First-principles data

r2SCAN predicts that an O atom (bonded to 1 Ga and 2 Zn; 3.97 Å from the defect) at an O vacancy (charge 0; the missing O was bonded to 1 In, 1 Ga and 2 Zn; nearest metals Zn at 1.8 Å, Ga at 1.9 Å, In at 2.0 Å, Zn at 2.5 Å and Zn at 3.7 Å) in non-crystalline InGaZnO4 formed by cooling at 270 kelvin per picosecond (remark: such values missed their lab check; a learned potential made the glass) has an oxygen-17 quadrupolar coupling C_Q of 4.84 MHz and a quadrupole asymmetry parameter η of 0.61.